Simulation summary

DFT-PBEsol run on N2TiZr2 (space group C2/m), point defect Va(Zr)⁰ (4-fold site), 30 atoms per supercell, pure elements as reference finished: defect formation enthalpy ΔHf = 4.1 eV